{"compound": "amorphous SiO2 with 4.1 OH per 100 Å² of surface", "system": "reaction [C2H3O2]* + Hf(MeCp)2Me(OMe) → Me* + [C2H3O2]Hf(MeCp)2(OMe) (Hf(MeCp)2Me(OMe) = methoxo(methyl)bis(methylcyclopentadienyl)hafnium) at a full inhibitor layer of acetic acid (bound by AcOH + OH* → C2H3O2* + H2O; 3.4 per nm²), 1.45 nm² cell", "method": "r²SCAN+rVV10", "remark": "not checked against measurements; an unconfirmed saddle; one patch of a glass that a learned potential made; the slab has a lower form", "apparent barrier (transition state vs. separated reactants) [eV]": 0.96, "reaction barrier from the adsorbed state [eV]": 1.83}
{"compound": "bare (0001) face of ruthenium", "system": "reaction Hf(MeCp)2Me(OMe) → C14H19HfO* + H* (by C-H scission; Hf(MeCp)2Me(OMe) = methoxo(methyl)bis(methylcyclopentadienyl)hafnium) at a full inhibitor layer of bis(dimethylamino)dimethylsilane (bound by SiMe2(NMe2)2 → SiC6H17N2* + ½ H2; 1.9 per nm²), 1.57 nm² cell", "method": "r²SCAN+rVV10", "remark": "not checked against measurements; the inhibitors move aside, over an unknown barrier", "apparent barrier (transition state vs. separated reactants) [eV]": 0.84, "reaction barrier from the adsorbed state [eV]": 1.66, "E_TS(inhibited) − E_TS(uninhibited), each at its best site [eV]": 3.16, "ΔE, separated reactants → adsorbed products [eV]": 0.05}
{"compound": "amorphous Si3N4 with surface densities of 4.3 NH2 and 4.3 NH per nm²", "system": "reaction N-H* + Ru(EtCp)(dmpd) → N-Ru(dmpd)* + EtCpH (Ru(EtCp)(dmpd) = (2,4-dimethylpentadienyl)(ethylcyclopentadienyl)ruthenium) at a full inhibitor layer of acetylacetone (enol) (bound by Hacac + NH2* → C5H7O2* + NH3; 3.4 per nm²), 1.16 nm² cell", "method": "optB88-vdW//r²SCAN+rVV10", "remark": "not checked against measurements; from a constrained structure, not a true saddle; its edge-sharing tetrahedra may be unusually reactive; one patch of a glass that a learned potential made; the slab has a lower form", "apparent barrier (transition state vs. separated reactants) [eV]": 8.44, "reaction barrier from the adsorbed state [eV]": 9.38, "E_TS(inhibited) − E_TS(uninhibited), each at its best site [eV]": 7.61}
{"compound": "bare Cu(111)", "system": "reaction RuO4 → RuO3* + O* at a full inhibitor layer of (dimethylamino)dimethyl(octyl)silane (bound by SiMe2(nOct)(NMe2) → SiC12H28N* + ½ H2; 1.3 per nm²), 1.48 nm² cell", "method": "optB88-vdW//r²SCAN+rVV10", "remark": "not checked against measurements", "apparent barrier (transition state vs. separated reactants) [eV]": -2.25, "reaction barrier from the adsorbed state [eV]": 0.83, "E_TS(inhibited) − E_TS(uninhibited), each at its best site [eV]": -0.35, "ΔE, separated reactants → adsorbed products [eV]": -2.26}
{"compound": "amorphous HfO2 with 6.7 OH per 100 Å² of surface", "system": "reaction [C6H6N]* + Ru(tmm)(CO)3 → [C6H6N]Ru(tmm)(CO)2* + CO (Ru(tmm)(CO)3 = tricarbonyl(trimethylenemethane)ruthenium) at a full inhibitor layer of aniline (bound by aniline + OH* → C6H6N* + H2O; 4.2 per nm²), 1.19 nm² cell", "method": "optB88-vdW//r²SCAN+rVV10", "remark": "not checked against measurements; from a constrained structure, not a true saddle; one patch of a glass that a learned potential made", "apparent barrier (transition state vs. separated reactants) [eV]": 3.55, "reaction barrier from the adsorbed state [eV]": 4.18}
{"compound": "amorphous Al2O3 with 7.2 OH per 100 Å² of surface", "system": "reaction AlMe3 → AlMe2* + Me* (AlMe3 = trimethylaluminium) at a full inhibitor layer of acetic acid (bound by AcOH + OH* → C2H3O2* + H2O; 5.4 per nm²), less one molecule per cell,, 1.11 nm² cell", "method": "HSE06-D3(BJ)//r²SCAN+rVV10", "remark": "not checked against measurements; from a constrained structure, not a true saddle; one patch of a glass that a learned potential made; the reference layer relaxed to a lower form; the slab has a lower form", "apparent barrier (transition state vs. separated reactants) [eV]": 0.86, "reaction barrier from the adsorbed state [eV]": 2.33, "E_TS(inhibited) − E_TS(uninhibited), each at its best site [eV]": 2.18}
{"compound": "bare TiN(100)", "system": "reaction Mo(NtBu)2(NMe2)2 → Mo(NtBu)2(NMe2)* + NMe2* (Mo(NtBu)2(NMe2)2 = bis(tert-butylimido)bis(dimethylamido)molybdenum) at a full inhibitor layer of aniline (bound by aniline → C6H6N* + ½ H2; 4.5 per nm²), 1.78 nm² cell", "method": "optB88-vdW//r²SCAN+rVV10", "remark": "not checked against measurements; from a constrained structure, not a true saddle", "apparent barrier (transition state vs. separated reactants) [eV]": 4.58, "E_TS(inhibited) − E_TS(uninhibited), each at its best site [eV]": 7.20}
{"compound": "bare (110) face of tungsten", "system": "reaction [C2H3O2]* + Hf(OtBu)4 → OtBu* + [C2H3O2]Hf(OtBu)3* (Hf(OtBu)4 = tetrakis(tert-butoxo)hafnium) at a full inhibitor layer of acetic acid (bound by AcOH → C2H3O2* + ½ H2; 7.4 per nm²), less one molecule per cell,, 1.48 nm² cell", "method": "r²SCAN+rVV10", "remark": "not checked against measurements; from a constrained structure, not a true saddle", "apparent barrier (transition state vs. separated reactants) [eV]": 5.98, "reaction barrier from the adsorbed state [eV]": 6.63}
{"compound": "bare Mo(110)", "system": "reaction MoCp2H2 → MoH(C5H5)2* + H* (MoCp2H2 = bis(cyclopentadienyl)dihydridomolybdenum) at a full inhibitor layer of aniline (bound by aniline → C6H6N* + ½ H2; 2.6 per nm²), 1.54 nm² cell", "method": "r²SCAN+rVV10", "remark": "not checked against measurements; a spectator ligand has slipped on or left its metal; from a constrained structure, not a true saddle; the inhibitors move aside, over an unknown barrier", "apparent barrier (transition state vs. separated reactants) [eV]": 2.20, "reaction barrier from the adsorbed state [eV]": 2.98, "E_TS(inhibited) − E_TS(uninhibited), each at its best site [eV]": 5.48}
{"compound": "fluorinated silica glass (SiOF) at 7 at.% F (simulated as Si36F8O68)", "system": "reaction Si-F + H2 → Si-H + HF of one molecule with one Si-F bond, at one 1.59 Å bond picked as typical, with the attacked Si bonded to 1 F and 3 O, and the leaving F to 1 Si", "method": "r²SCAN on r²SCAN+rVV10 geometries", "remark": "barely checked against measurements; the glass is a bond-switching model; probably about 0.2 eV too low, to judge by coupled cluster on molecules", "energy of the transition state with respect to the separated reactants (free molecule and glass) [eV]": 2.66, "transition-state energy above the molecule's lowest state beside the bond [eV]": 2.67}